Calculations on the Pt5Al (110) surface [P4/mmm] (film thickness 5.9 Å) with HSE06 hybrid DFT yield a work function of 5.4 eV.